wurtzite GaN, Ge_Ga–Li_Ga complex, charge -1, atom: Li with 4 N at 2.01 to 2.09 Å, part of the defect; PBEsol ΔSCF on r²SCAN geometries (remark: such values missed their lab check, which had only other elements); Li 1s BE shift referenced to the lithium-on-gallium defect with charge -2 0.50 eV
MgO [Fm-3m], F_O–Li_Mg complex, charge 0, atom: Li with 5 O at 2.00 to 2.16 Å and 1 F at 2.34 Å, part of the defect; r²SCAN ΔSCF (remark: such values missed their lab check, which had only other elements); Li 1s BE shift referenced to the lithium-on-magnesium defect with charge -1 0.62 eV; initial-state contribution to the Li 1s core-level shift relative to substitutional Li on the Mg site in charge state -1 0.61 eV; final-state screening term in ΔE_B(Li 1s) relative to Li_Mg(q = -1) 0.01 eV
monoclinic HfO2, N_O–Li_i complex, charge 0, on the O site with 4 Hf at 2.14 to 2.25 Å, atom: Li with 4 O at 1.82 to 2.15 Å, 1 N at 2.09 Å and 3 Hf at 2.40 to 2.81 Å, part of the defect; PBEsol ΔSCF on r²SCAN geometries (remark: such values missed their lab check, which had only other elements); Li 1s BE shift referenced to the lithium-on-hafnium defect with charge -3 0.47 eV
beta-Ga2O3 [C2/m], In on Ga's site next to Li on Ga's site, charge -2, on the Ga site with 6 O at 1.94 to 2.07 Å, atom: Li with 6 O at 1.97 to 2.29 Å, part of the defect; PBEsol ΔSCF on r²SCAN geometries (remark: such values missed their lab check, which had only other elements); Li 1s BE shift referenced to the lithium-on-gallium defect with charge -2 0.02 eV
Ge-I, In_Ge–Li_i complex, at the measured lattice, charge 0, atom: Li with 9 Ge at 2.57 to 2.87 Å and 1 In at 2.59 Å, part of the defect; r²SCAN ΔSCF (remark: such values missed their lab check, which had only other elements; one k-point can split like atoms by about 0.3 eV); Li 1s core-level binding energy shift relative to interstitial Li in charge state +1 -0.35 eV; initial-state contribution to the Li 1s core-level shift relative to interstitial Li in charge state +1 -0.35 eV; final-state relaxation contribution to the Li 1s BE shift (reference: Li interstitial at charge +1) 0.00 eV